## ferroelectric LiNbO3 in R3c
DFT-HSE06 results
calculated energy band gap: 5.03 eV
experimental value: optical gap = 3.79 eV